1. Ba4InO, slab cut parallel to the (001) plane, about 9 Å thick, orientation given in the ordered crystal's axes, with strontium in place of the outermost barium: PBEsol calculated E_gap 0.00 eV
2. Co4Pd (R-3m), (10-11) surface, 8.8 Å film: optB88-vdW calculated E_gap 0.00 eV